Formula; System; Theory; Remark; TS bond length of the reacting Hf–Cl pair [Å]; TS bond length of the reacting Hf–Ru pair [Å]; TS bond length of the reacting Cl–Ru pair [Å]
Ru(0001) (clean surface); "reaction HfCl4 → HfCl3* + Cl* at a full inhibitor layer of (dimethylamino)trimethylsilane (bound by SiMe3(NMe2) → SiC5H14N* + ½ H2; 1.9 per nm²), simulation cell cross-section 1.57 nm²"; r2SCAN+rVV10; the inhibitors move aside, over an unknown barrier; 3.30; 2.51; 3.26